TaRu3 (I4/mmm) by r²SCAN → formation energy from the elements -0.18 eV per atom